With SevenNet-l3i5 (machine-learned potential), we obtain for the aluminum vanadium nitride Al3V3N8 (#146) a bulk elastic modulus of 141 GPa.